{"compound": "three-layer Aurivillius La2Bi2Ti3O12", "method": "HSE06", "net magnetic moment μ [Bohr magnetons per atom]": 0.00}
{"compound": "VFe3 (211)", "space_group": "Fm-3m", "method": "r²SCAN", "WF [eV]": 4.12}